First-principles data

Q: What does r2SCAN+rVV10 give for wurtzite Ga0.67Sc0.33N(0001) sandwiched between short-circuited Mo-terminated MoN(0001) electrodes (8 cation planes thick, ordered alloy with zigzag chains of the rarer cation, NiAs-type MoN strained to fit the film, single domain, at the interface that the polarization points toward) (remark: not checked against measurements; an interface reacted; the film reconstructed here)?
A: The areal density of Sc(film)–Mo(electrode) contacts is 10.6 per nm², the shortest Sc(film)–Mo(electrode) distance is 2.94 Å and the average contact length d_avg from scandium in the film to molybdenum in the electrode is 3.23 Å.